First-principles data

| Compound | System | Functional | Remark | Quadrupole coupling C_Q of ¹⁷O [MHz] | Field-gradient asymmetry η |
|---|---|---|---|---|---|
| a-InGaZnO$_4$ (cooling rate 270 K/ps) | O atom (bonded to 2 In and 2 Zn at 1.99 to 2.50 Å), defect-free, quenched sample 2 | r²SCAN | such values missed their lab check; a learned potential made the glass; the sign means little, as η is near 1 | 3.41 | 0.92 |